Ta7B2C6 in P-3m1, (10-15) surface by r2SCAN meta-GGA -> workfunction 3.73 eV
Y2ThNi2 in C2/m, (20-1) surface by r2SCAN meta-GGA -> workfunction 2.76 eV
NiPd3Pt2(100) in P4/mmm, #123 by r2SCAN meta-GGA -> workfunction 4.84 eV
BiThZr(001) in P4/nmm, #129 by r2SCAN+rVV10 -> workfunction 2.65 eV
AsPZr(210) in Pnma, #62 by r2SCAN meta-GGA -> workfunction 4.24 eV
TaMoTe2S2 in R-3m, (0001) surface by optB86b-vdW -> workfunction 6.13 eV
Hf4N18Si6Ta5(001) in C2/m, #12 by r2SCAN meta-GGA -> workfunction 5.29 eV
MgN4W2(310) in Pnnm, #58 by r2SCAN meta-GGA -> workfunction 5.37 eV
Ag2Pd(107) in I4/mmm, #139 by r2SCAN+rVV10 -> workfunction 4.50 eV
PdRuSbTe3(110) in Pca21, #29 by r2SCAN+rVV10 -> workfunction 4.90 eV
Ta6Ni16Ge7 in Fm-3m, (100) surface, no spin by r2SCAN meta-GGA -> workfunction 4.95 eV
LiRu4Ta3(116) in I4/mmm, #139 by r2SCAN meta-GGA -> workfunction 4.17 eV
CoPt(0001) in R-3m, #166 by r2SCAN meta-GGA -> workfunction 5.23 eV
Fe6Ga2N in Fm-3m, (111) surface by r2SCAN meta-GGA -> workfunction 4.95 eV
PdRuV2(001) in P4/nmm, #129 by r2SCAN meta-GGA -> workfunction 4.66 eV
AsCoHf(101) in Pnma, #62, nonmagnetic calculation by r2SCAN meta-GGA -> workfunction 3.72 eV
AsRhZr(013) in Pnma, #62 by r2SCAN meta-GGA -> workfunction 3.94 eV
Ru2ScV(331) in Fm-3m, #225 by r2SCAN meta-GGA -> workfunction 3.82 eV
Cu11O12(100) in C2/m, #12 by r2SCAN+U+rVV10 -> workfunction 6.58 eV
Mg3Pd4Si(103) in P4/mmm, #123 by r2SCAN meta-GGA -> workfunction 4.30 eV
RuInGa2 in P42/mnm, (112) surface by r2SCAN+rVV10 -> workfunction 4.23 eV
AuTi2(107) in I4/mmm, #139 by r2SCAN meta-GGA -> workfunction 3.99 eV
GePtZr(112) in Pnma, #62 by r2SCAN meta-GGA -> workfunction 4.41 eV
B2 MgTl(111) by r2SCAN meta-GGA -> workfunction 3.74 eV
InN3Zr4(10-10) in P63/mmc, #194 by r2SCAN meta-GGA -> workfunction 3.11 eV
Ag6Ba2Cd8Pt3(01-12) in R-3m, #166 by r2SCAN meta-GGA -> workfunction 3.72 eV
Sr3Ca2As3 in P63/mcm, (20-21) surface by r2SCAN+rVV10 -> workfunction 2.43 eV
BaIrTe3(103) in Pnma, #62 by r2SCAN meta-GGA -> workfunction 4.56 eV
Cu3SSe2(130) in Cmcm, #63 by r2SCAN meta-GGA -> workfunction 5.42 eV
Ca2Ge3Y3(10-11) in P63/mcm, #193 by r2SCAN meta-GGA -> workfunction 3.41 eV
N8O2Ti9(10-2) in C2/m, #12 by r2SCAN meta-GGA -> workfunction 2.96 eV
MgRhIn2 in Fm-3m, (311) surface by r2SCAN+rVV10 -> workfunction 4.09 eV